At the HSE06 hybrid DFT level, SrNiSi (P4/nmm) (+1% biaxial strain parallel to (001)) (remark: without LO-TO splitting) shows a highest Γ-point phonon frequency of 348 1/cm.
At the DFT (PBEsol) level, MgIn2 (R32) shows a directionally averaged bare plasma frequency of 8.823 eV, a Drude plasma frequency for light polarized in the basal plane of 8.768 eV, a ħω_p,c of 8.932 eV, a direction-averaged ρλ of 8.204 10⁻¹⁶ Ω m², an ab-plane ρ × λ of 8.378 10⁻¹⁶ Ω m² and a (ρλ)_c of 7.877 10⁻¹⁶ Ω m².